Simulation summary

| Formula | Symmetry | Method | Result |
|---|---|---|---|
| MgNpRbTe3 | Cmcm | r2SCAN+rVV10 | magnetisation 0.21 T |
| Ca2CuZn2As3 | P63/mmc | r2SCAN meta-GGA | bulk over shear modulus 1.55; longitudinal sound speed 4.98 km/s; transverse sound speed 2.93 km/s; mean sound speed 3.25 km/s; Debye temperature 354 K; minimum lattice thermal conductivity 0.81 W/(m K) |
| Ca2GePt3 | R-3m | r2SCAN meta-GGA | width of hyperbolic range 0.00 eV; mean interband ε2 from 800 to 2500 nm 39 |
| GdMoO6Sr2 | P21/c | r2SCAN+U | largest spin moment within a sphere 6.83 μB; best other order less best altermagnet -1.5 meV per magnetic atom |
| Ca7HfN6 | Ibam | r2SCAN meta-GGA | field gradient Vzz (Hf) 25.1 ×10²¹ V/m²; field gradient's asymmetry (Hf) 0.06; quadrupole coupling size (Hf) 2042 MHz; highest NQR line (Hf) 437 MHz |
| Ba2Sr6PdPt | Fm-3m | r2SCAN meta-GGA | net spin moment (with spin-orbit coupling) 0.66 μB per formula unit |
| Cs3O14V5 | P31m | r2SCAN meta-GGA | hole mass (in the ab plane) 2.4 m_e |
| FeMgNd2O6 | P21/c | r2SCAN+U | volume 12 Å³ per atom |
| PdTe2Y3 | C2/m | r2SCAN+rVV10 | elastic constant (C44) 34.3 GPa; elastic constant (C55) 37.7 GPa; elastic constant (C66) 29.5 GPa; elastic constant (C15) -15.3 GPa; elastic constant (C25) 13.3 GPa; elastic constant (C35) -1.8 GPa |
| Au3Cu4O12Sr | Im-3 | r2SCAN meta-GGA | sizes of spin moments (with spin-orbit coupling, Cu) 0.75 μB; net spin moment (with spin-orbit coupling) 0.77 μB per formula unit |
| BaGaSb3 | Cc | r2SCAN+rVV10 | gap slope with pressure -49.3 meV/GPa; theoretical gap slope with log volume 1.56 eV; theoretical least direct gap slope with log volume 0.43 eV; hydrostatic bulk modulus 31.6 GPa |
| CoPa2S6 | P21/c | r2SCAN meta-GGA | electrons per atom (filled shells, Co 3d) 7.7; band centre from the valence band top (filled shells, Co 3d) -1.78 eV; electrons per atom (filled shells, Pa 6d) 2.7; electrons per atom (filled shells, Pa 5f) 1.7; band centre from the valence band top (filled shells, Pa 5f) -2.08 eV; electrons per atom (filled shells, S 3p) 4.3 |
| Mo3Sb2Ti3 | R32 | r2SCAN meta-GGA | states at the Fermi level 0.48 per eV per atom |
| Ga3Hf2N3V4 | C2/c | r2SCAN meta-GGA | mean Bader basin volume (Hf) 13.5 Å³; mean Bader basin volume (V) 9.8 Å³; mean Bader basin volume (Ga) 18.5 Å³; mean Bader basin volume (N) 10.4 Å³ |
| Hf4In5Mn2 | P2/m | r2SCAN meta-GGA | field gradient Vzz (Mn) -5.69 ×10²¹ V/m²; field gradient's asymmetry (Mn) 0.30; quadrupole coupling size (Mn) 45.4 MHz; highest NQR line (Mn) 13.4 MHz |
| Mn2O7Si2 | C2/m | r2SCAN+U | electron density of states mass 1.9 m_e; effective density of conduction states at 300 K 6.6e+19 per cm³; distance to the next conduction band of its spin 2.45 eV; hole mass 4.5 m_e; hole density of states mass 6.6 m_e; effective density of valence states at 300 K 4.2e+20 per cm³ |